DFT results

At the r2SCAN level, PdRhTiSe4 (Cm, monoclinic) shows an elastic constant (C11) of 112 GPa, an elastic constant (C12) of 50.9 GPa, an elastic constant (C13) of 66.4 GPa, an elastic constant (C22) of 140 GPa, an elastic constant (C23) of 69.0 GPa and an elastic constant (C33) of 136 GPa.